Calculated properties

InTe, 2D form, in the unit cell of InSe by DFT-PBE -> electron affinity (EA) 3.45 eV
Mg3ZnCd2S3Se3 [Cm, No. 8], uniaxial strain ∥ [010]: +3% by GLLB-SC -> orientationally averaged effective hole mass (harmonic average) 0.523 m₀
bcc Fe [Im-3m], at 4 GPa by DFT-PBE -> unit cell dimension a 2.817 Å, density 8.293 g/cm³, average nearest-neighbour interatomic distance 2.440 Å, shortest Fe nearest-neighbour distance 2.440 Å, first-shell Fe bond distance (max.) 2.440 Å, volume change -1.913 %; vs observed: Fe (α, Im-3m) at ambient pressure: a = 2.866 Å, density 7.87 g/cm³
Mn2Fe4CdPb [R-3m, No. 166], in the unit cell of Mn2Fe4CdGe by DFT-PBEsol -> net spin moment 1.57 μ_B/atom
CoNi2Cu3Sn2 [Pm, No. 6], uniaxial strain ∥ [100]: +3% by MACE-MPA-0 (machine-learned potential) -> volume per atom 13.6 A^3/atom
WMoTe4 [P-6m2] by DFT-PBE (remark: doubtful: it includes the strain energy of another functional's geometry) -> ΔEf -0.16 eV atom⁻¹
CsNi2O3 [C2/m, No. 12] by PBE+U -> unit cell dimension a 10.43 Å, cell parameter along the b axis 6.148 Å, c-axis length 7.518 Å, β (conventional cell) 118.4 deg
Cu2GaAlTe4 [I-4] by DFT-PBEsol -> unit cell dimension a 5.995 Å, c-axis length 11.96 Å, density 5.673 g/cm³, average nearest-neighbour interatomic distance 2.571 Å, shortest Te nearest-neighbour distance 2.547 Å, first-shell Te bond distance (max.) 2.643 Å
Lu2Bi2AsCl [P3m1, No. 156] by r²SCAN+D3(BJ) -> ΔEf -0.75 eV atom⁻¹
In2WO6 [P4_2/mnm, No. 136], under biaxial strain of +2% in the (001) plane by DFT-PBE -> volume per atom 13.1 A^3/atom
fcc Au, under biaxial strain of -0.8% in the (001) plane by PET-OMAD-S (machine-learned potential) -> total energy per atom referenced to zero strain 0.469 meV per atom, half-trace of the in-plane stress tensor (compression negative) -0.583 GPa
Y6AlGaN8 [C2/m, No. 12] by DFT (LDA) -> density 6.088 g/cm³, average nearest-neighbour interatomic distance 2.298 Å, unit cell dimension a 21.29 Å, cell parameter along the b axis 3.320 Å, c-axis length 5.751 Å, β (conventional cell) 95.16 deg